Formula; Symmetry; System; Theory; Result
tetragonal strontium bismuth niobium oxide (Sr2BiNbO6); P4/mmm, #123; -; PBE; density of electronic states g(E) within roughly 0.2 eV on either side of the Fermi level 0.120 states/eV per atom
rhombohedral intermetallic AgAl; R-3m, #166; -; LDA; "density of electronic states g(E) within roughly 0.2 eV on either side of the Fermi level 0.331 states/eV per atom; ⟨v_F⟩ 9.200 10⁵ m/s; isotropic shear modulus μ (Hill approximation) 33.00 GPa; Hill-averaged Young's modulus 90.60 GPa; second-order elastic constant C11 155.6 GPa; second-order elastic constant C12 108.7 GPa"
FeNiB2; I-4m2; +3.6% biaxial strain in the (100) plane; WC; "density of electronic states g(E) within roughly 0.2 eV on either side of the Fermi level 0.616 states/eV per atom; degree of spin polarisation around E_F -24.38 %; largest single-site spin moment (m_max) 1.400 μ_B"
MnP-type NiSi; Pnma, #62; +3% shear strain between [010] and [100]; PBE; density of electronic states g(E) within roughly 0.2 eV on either side of the Fermi level 0.265 states/eV per atom